Computed values

HfZrNb2O8 (Pmm2), +0.75% biaxial strain in the (001) plane by DFT (PBE) => energy relative to the unstrained cell 1.971 meV/atom, mean in-plane stress, positive in tension 4.011 GPa
tetragonal Ni2YSi2 (I4/mmm, No. 139), +0.75% biaxial strain in the (001) plane by MACE-MPA-0 (machine-learned potential) => energy relative to the unstrained cell 0.952 meV/atom, mean in-plane stress, positive in tension 1.321 GPa
orthorhombic TaCu3As2I2 (Imm2, No. 44) by DFT (PBEsol) => formation energy 0.10 eV/atom
L10 PdPt (P4/mmm, No. 123) by rVV10 => density of states within about 0.2 eV of the Fermi level 1.981 states/eV per atom
rhombohedral Eu2OSe (R-3m, No. 166) by SevenNet-0 (machine-learned potential) => bulk modulus 63 GPa
hexagonal Ti2Co2SiGe (P-6m2, No. 187) by DFT (PBE) => density of states within about 0.2 eV of the Fermi level 1.313 states/eV per atom, spin polarisation near the Fermi level -51.12 %, largest spin moment on one atom 1.189 μB
orthorhombic lithium tellurate (Li2TeO4) (Cmcm, No. 63) by DFT (PBEsol) => calculated smallest direct gap 2.029 eV
orthorhombic Zr2SrBaO6 (Amm2, No. 38) by SevenNet-0+D3(BJ) (machine-learned potential) => lowest optical phonon at the zone centre (negative if imaginary) -29.54 cm⁻¹